Simulation summary

1. MgCo3Zn2 (space group P3m1, no. 156): r²SCAN calculated electronic band gap 0.00 eV
2. Mn4AlB5O12Te (space group I-4, no. 82): r2SCAN+U calculated electronic band gap 4.13 eV
3. Ti7Co6Cu2Sb8 (space group Imm2): HSE calculated electronic band gap 1.04 eV
4. Au2Al3Si5 (space group Cmcm, no. 63): r²SCAN calculated electronic band gap 0.00 eV
5. Ru3Se5F2 (space group Pca21): r2SCAN+rVV10 calculated electronic band gap 0.24 eV
6. CsRb2Ag3Bi2 (space group R-3m, no. 166): r²SCAN calculated electronic band gap 1.33 eV
7. MoF6 (space group Pnma), no spin: r2SCAN+U+rVV10 calculated electronic band gap 4.56 eV
8. YReNSeF2 (space group R-3m, no. 166): r2SCAN+rVV10 calculated electronic band gap 1.49 eV
9. BaCuRuO5 (space group P42/mmc, no. 131): HSE calculated electronic band gap 2.26 eV
10. Cs4Zn3CrO8 (space group P-4, no. 81): HSE calculated electronic band gap 2.29 eV
11. Sb4Te2S (space group R-3m): rev-vdW-DF2 calculated electronic band gap 0.00 eV
12. TiGeMoO6 (space group C2/m, no. 12): r2SCAN+U calculated electronic band gap 0.78 eV
13. La2YFe4Rh2Si6 (space group I4/mmm, no. 139): r²SCAN calculated electronic band gap 0.00 eV
14. AlRhZrO5 (space group P21/c): r²SCAN calculated electronic band gap 1.80 eV
15. Ga5Al3As8 (space group P-4, no. 81): r²SCAN calculated electronic band gap 1.43 eV
16. Hg2GeBi4 (space group R-3m, no. 166): r2SCAN+rVV10 calculated electronic band gap 0.00 eV
17. Cs3AgO (space group P63/mmc, no. 194): HSE calculated electronic band gap 2.20 eV
18. NaLi2Cu3Ir2O12 (space group Pn-3): r2SCAN+U (remark: without spin-orbit coupling) calculated electronic band gap 0.09 eV
19. sodium metaniobate (space group I41, no. 80): r²SCAN calculated electronic band gap 3.84 eV [expt.: NaNbO3 (Pbcm): band gap = 3.48 eV]
20. RbNaCoMnSe3 (space group C2/m, no. 12): r²SCAN calculated electronic band gap 1.20 eV
21. BaLaFeMoO6 (space group P-42c, no. 112): r2SCAN+U calculated electronic band gap 0.63 eV
22. Pb5SnO8 (space group P21212, no. 18): HSE calculated electronic band gap 2.43 eV
23. PtWO4 (space group Cmmm, no. 65): HSE calculated electronic band gap 0.61 eV
24. Mg5CrAs4 (space group P21/c): r2SCAN+rVV10 calculated electronic band gap 0.24 eV
25. SrCoO2F (space group P21/m, no. 11): HSE calculated electronic band gap 3.30 eV
26. K4Ti2NH2OF15 (space group P1, no. 1): HSE calculated electronic band gap 4.88 eV
27. Cu2Se (space group C2/m): HSE calculated electronic band gap 0.69 eV [expt.: Cu2Se (phase not stated): band gap = 1.2 eV (298 K, direct)]
28. TiBN2 (space group C2, no. 5): r²SCAN calculated electronic band gap 0.00 eV
29. VBN2 (space group P63mc, no. 186): HSE calculated electronic band gap 1.44 eV
30. Zn2SbAs (space group P212121, no. 19): HSE calculated electronic band gap 0.58 eV
31. caesium silver antimony chloride double perovskite: HSEsol calculated electronic band gap 2.05 eV
32. Cs2FeVS4 (space group F222, no. 22): HSE calculated electronic band gap 1.29 eV